Computed values

r2SCAN predicts that the (10-11) facet of In in R-3m, rhombohedral (8.6 Å thin film) has a calculated bandgap of 0.00 eV. Experiment gives bulk In (I4/mmm) a band gap of 0 eV (a metal, no gap).

HSE06@PBE predicts that a neutral N interstitial in willemite-II Si3N4 in I-43d (28-atom cell) has a calculated widest band gap in the vicinity of the Fermi level of 2.150 eV, a calculated highest occupied to lowest unoccupied eigenvalue gap of 1.477 eV, a total spin magnetic moment of the cell of 1 Bohr magnetons and a largest atomic spin magnetic moment of 0.182 Bohr magnetons. Experiment gives undoped Si3N4 (amorphous) a band gap of 5.0 eV (298 K).

PBEsol gives neutral V_O in Sr2NaO6Cl in Fm-3m, cubic (calculated in a cell of 40 atoms) an average outward displacement of the defect's nearest neighbors of -0.095 angstrom and a maximum change in position of a host atom of 0.132 angstrom.

PET-OMAD-S (machine-learned potential) predicts that Nb3BC in Pmc21, orthorhombic has a cell volume per atom of 12.0 Å³/atom.